{"formula": "HgSTeZn", "sg": "#160", "case": "Li-for-Hg substitution, site fraction 1/7", "xc": "DFT-LDA", "remark": "doubtful: it includes the strain energy of another functional's geometry", "substitution energy [eV]": -1.28}
{"formula": "Cd3S2Se2Zn", "sg": "#6", "case": "Ga-for-Cd substitution (site 3 of 3), site fraction 1/12", "xc": "WC", "remark": "doubtful: it includes the strain energy of another functional's geometry", "substitution energy [eV]": 0.79}
{"formula": "ordered Ga0.625Al0.375Se", "sg": "#156", "case": "Cd-for-Al substitution (site 2 of 3), site fraction 1/12", "xc": "vdW-DF", "remark": "doubtful: it includes the strain energy of another functional's geometry", "substitution energy [eV]": 1.36}
{"formula": "LiLaTi2O6", "sg": "Pmm2", "case": "Hf substituting for Ti, 1 in 8", "xc": "DFT-LDA", "remark": "doubtful: it includes the strain energy of another functional's geometry", "substitution energy [eV]": -0.82}
{"formula": "SSeW", "sg": "#187", "case": "Te-for-S substitution, site fraction 1/8", "xc": "rev-vdW-DF2", "remark": "doubtful: it includes the strain energy of another functional's geometry", "substitution energy [eV]": 1.62}
{"formula": "luzonite-type In0.25Ga0.75As", "case": "Cd-for-Ga substitution, site fraction 1/12", "xc": "DFT (PBEsol)", "remark": "doubtful", "substitution energy [eV]": 0.87}
{"formula": "CdI2-type FeI2", "case": "Cr-for-Fe substitution, site fraction 1/8", "xc": "PET-OMat-S (machine-learned potential)", "remark": "doubtful: it includes the strain energy of another functional's geometry", "substitution energy [eV]": -0.79}
{"formula": "ordered In0.2Al0.8Sb", "sg": "#8", "case": "Ti-for-Al substitution (site 3 of 4), site fraction 1/12", "xc": "DFT (PBE)", "remark": "doubtful: it includes the strain energy of another functional's geometry", "substitution energy [eV]": 0.99}